Computed values

formula & symmetry & case & functional & remark & result \\
\hline
Ge5S4Se6 & P-3m1 & +3.6% biaxial strain in the (0001) plane & rev-vdW-DF2 & - & density of states N(E) averaged over approximately E$_{F}$ ± 0.4 eV 0.309 states/eV per atom; energy difference ΔE with respect to the unstrained lattice 21.24 meV/atom; average of the two in-plane principal stresses (tension taken as positive) 3.699 GPa \\
MnRhSb6 & C2/m & - & DFT (LDA) & - & density of states N(E) averaged over approximately E$_{F}$ ± 0.4 eV 0.476 states/eV per atom; electron spin polarization in an energy window around E$_{F}$ -73.43 %; largest single-site spin moment (m$_{max}$) 2.001 Bohr magnetons \\
Co3 Pt1 Ru1 Si10 & Cm, monoclinic & at 12 GPa & DFT (LDA) & - & density of states N(E) averaged over approximately E$_{F}$ ± 0.4 eV 0.236 states/eV per atom \\
NbMo3S8 & Pmm2 & +4.5% shear strain between [100] and [001] & r²SCAN+D3(BJ) & - & density of states N(E) averaged over approximately E$_{F}$ ± 0.4 eV 0.225 states/eV per atom; energy difference ΔE with respect to the unstrained lattice 9.198 meV/atom; shearing stress (τ) 3.610 GPa \\
MnCoNi2 & Pmmm & +1% uniaxial strain along [100], other dimensions held & DFT-PBEsol & - & density of states N(E) averaged over approximately E$_{F}$ ± 0.4 eV 1.270 states/eV per atom; largest single-site spin moment (m$_{max}$) 2.784 Bohr magnetons; energy difference ΔE with respect to the unstrained lattice 1.181 meV/atom; σ$_{uniaxial}$ (tensile > 0) 3.563 GPa \\
Co1 Fe6 Pt5 & P4/mmm, tetragonal & - & DFT (LDA) & - & density of states N(E) averaged over approximately E$_{F}$ ± 0.4 eV 0.989 states/eV per atom; electron spin polarization in an energy window around E$_{F}$ -24.23 %; largest single-site spin moment (m$_{max}$) 2.729 Bohr magnetons \\
Nb2 O8 Ti1 W1 & Cm, monoclinic & - & r²SCAN+SOC & - & density of states N(E) averaged over approximately E$_{F}$ ± 0.4 eV 0.326 states/eV per atom \\
VS2 & Pa-3 & - & DFT-PBEsol & doubtful & density of states N(E) averaged over approximately E$_{F}$ ± 0.4 eV 0.924 states/eV per atom; electron spin polarization in an energy window around E$_{F}$ 52.45 % \\
C6 Mo1 Nb1 W4 & P$\bar{6}$m2, hexagonal & - & DFT-PBE & - & density of states N(E) averaged over approximately E$_{F}$ ± 0.4 eV 0.266 states/eV per atom \\
Hf1 Mo1 Si1 & Pnma, orthorhombic & - & revPBE+SOC & - & density of states N(E) averaged over approximately E$_{F}$ ± 0.4 eV 0.429 states/eV per atom \\
Ga1 Mg10 Tl1 & C2, monoclinic & (001) plane strained biaxially by -4.5% & DFT-PBE & - & density of states N(E) averaged over approximately E$_{F}$ ± 0.4 eV 0.386 states/eV per atom; average of the two in-plane principal stresses (tension taken as positive) -2.290 GPa \\
Cr1 Sb5 Zr10 & I422, tetragonal & uniaxial strain ε = +1% along [110] & DFT-PBEsol & - & density of states N(E) averaged over approximately E$_{F}$ ± 0.4 eV 0.842 states/eV per atom; energy difference ΔE with respect to the unstrained lattice 1.269 meV/atom; σ$_{uniaxial}$ (tensile > 0) 1.985 GPa \\
Al6 Cu1 Ni4 Pt1 & Pm, monoclinic & uniaxial strain ε = +0.5% along [010] & DFT-PBEsol & - & density of states N(E) averaged over approximately E$_{F}$ ± 0.4 eV 0.325 states/eV per atom; energy difference ΔE with respect to the unstrained lattice 0.082 meV/atom; σ$_{uniaxial}$ (tensile > 0) 0.454 GPa \\
Hf1 Se8 Ta2 Zr1 & P2/m, monoclinic & (001) plane strained biaxially by +4.5% & DFT (LDA) & - & density of states N(E) averaged over approximately E$_{F}$ ± 0.4 eV 0.529 states/eV per atom \\
Ti3Ta2Nb3C4 & P3m1 & +1.2% biaxial strain in the (0001) plane & DFT (r2SCAN) & - & density of states N(E) averaged over approximately E$_{F}$ ± 0.4 eV 0.657 states/eV per atom; energy difference ΔE with respect to the unstrained lattice 5.896 meV/atom; average of the two in-plane principal stresses (tension taken as positive) 5.566 GPa \\
C1 Ge5 Pb2 Si4 & P3m1, trigonal & - & rVV10 & - & density of states N(E) averaged over approximately E$_{F}$ ± 0.4 eV 0.357 states/eV per atom \\
Nb7Co6 & R-3m & +1% uniaxial strain along [0001] & DFT-PBE & - & density of states N(E) averaged over approximately E$_{F}$ ± 0.4 eV 1.077 states/eV per atom \\
TaWMo2Se8 & Pmm2 & +2.25% shear strain between [100] and [001] & r²SCAN+rVV10 & doubtful & density of states N(E) averaged over approximately E$_{F}$ ± 0.4 eV 0.257 states/eV per atom \\
Nb1 O8 Ru1 W2 & Cmmm, orthorhombic & +4.5% [001] uniaxial strain, lateral dimensions fixed & DFT-PBEsol & doubtful & density of states N(E) averaged over approximately E$_{F}$ ± 0.4 eV 0.344 states/eV per atom \\
Co6ZrSiGe5 & P6mm & +3% biaxial strain in the (0001) plane & DFT-PBEsol & doubtful: the average over energy may be far from the value at the Fermi level itself, and can even change the other way & density of states N(E) averaged over approximately E$_{F}$ ± 0.4 eV 0.738 states/eV per atom \\
Co7 Mo3 Ti3 & R3m, rhombohedral & (11$\bar{2}$0) plane strained biaxially by +1.5% & r²SCAN+rVV10 & - & density of states N(E) averaged over approximately E$_{F}$ ± 0.4 eV 1.302 states/eV per atom; energy difference ΔE with respect to the unstrained lattice 7.663 meV/atom; average of the two in-plane principal stresses (tension taken as positive) 6.364 GPa \\
Mo4 N6 Ru1 Zr1 & P3m1, trigonal & uniaxial strain ε = -2% along [1$\bar{1}$00] & DFT-PBEsol & - & density of states N(E) averaged over approximately E$_{F}$ ± 0.4 eV 0.545 states/eV per atom \\
KNb4O5F & P4/mmm & +5.4% shear strain between [100] and [001] & r²SCAN+rVV10 & - & density of states N(E) averaged over approximately E$_{F}$ ± 0.4 eV 0.205 states/eV per atom \\
Cr1 Hf1 Sb2 & P$\bar{3}$m1, trigonal & (0001) plane strained biaxially by -1% & DFT-PBEsol & - & density of states N(E) averaged over approximately E$_{F}$ ± 0.4 eV 0.545 states/eV per atom; largest single-site spin moment (m$_{max}$) 2.792 Bohr magnetons; energy difference ΔE with respect to the unstrained lattice 1.149 meV/atom; average of the two in-plane principal stresses (tension taken as positive) -0.948 GPa \\
Sn7Si5 & P3m1 & +1.2% uniaxial strain along [11-20] & BLYP & doubtful: the k-mesh, or the interpolation on it, may be too coarse & density of states N(E) averaged over approximately E$_{F}$ ± 0.4 eV 0.173 states/eV per atom \\
Cd1 Tl1 & P4/mmm, tetragonal & - & DFT (r2SCAN) & - & density of states N(E) averaged over approximately E$_{F}$ ± 0.4 eV 0.406 states/eV per atom \\
Hf1 O4 W1 & Pc, monoclinic & shear strain of +6.75% between the [001] and [010] directions & DFT-PBEsol & doubtful: the average over energy may be far from the value at the Fermi level itself, and can even change the other way & density of states N(E) averaged over approximately E$_{F}$ ± 0.4 eV 0.342 states/eV per atom \\
Al5 In1 N5 Sb1 & P3m1, trigonal & (0001) plane strained biaxially by -1% & DFT-PBEsol & - & density of states N(E) averaged over approximately E$_{F}$ ± 0.4 eV 0.133 states/eV per atom; energy difference ΔE with respect to the unstrained lattice 2.760 meV/atom; average of the two in-plane principal stresses (tension taken as positive) -3.131 GPa \\
cobalt digermanide & Cmce, orthorhombic & - & DFT (r2SCAN) & - & density of states N(E) averaged over approximately E$_{F}$ ± 0.4 eV 0.373 states/eV per atom \\
CuCoO2 & P4/mmm & - & DFT-PBEsol & not the ground state; doubtful & density of states N(E) averaged over approximately E$_{F}$ ± 0.4 eV 1.129 states/eV per atom \\
C1 Hf2 N2 Zr1 & C2/m, monoclinic & C2/m atomic arrangement & DFT-PBEsol & - & density of states N(E) averaged over approximately E$_{F}$ ± 0.4 eV 0.261 states/eV per atom \\
Pb3Si5Ge8 & Pmm2 & - & LDA+SOC & - & density of states N(E) averaged over approximately E$_{F}$ ± 0.4 eV 0.155 states/eV per atom \\